DFT results

| compound | symmetry | case | method | density of electronic states g(E) within roughly 0.4 eV on either side of the Fermi level [states/eV per atom] | spin polarization near E$_F$ [%] | largest local spin magnetic moment μ$_{spin}$ [Bohr magnetons] |
|---|---|---|---|---|---|---|
| Ni$_5$Co$_4$Cu$_3$ | Pmm2, orthorhombic | pressure: 15 GPa | PBEsol | 1.260 | -59.70 | 1.623 |